Simulation summary

Calculations on an O atom (bonded to 2 In and 2 Zn at 1.94 to 2.20 Å) in a-InGaZnO<sub>4</sub> model prepared by cooling at 3 K/ps (quenched sample no. 2, free of defects) with HSE06 on r2SCAN geometries (remark: such values missed their lab check; a learned potential made the glass) yield a ¹⁷O quadrupolar coupling constant C_Q of -2.85 MHz.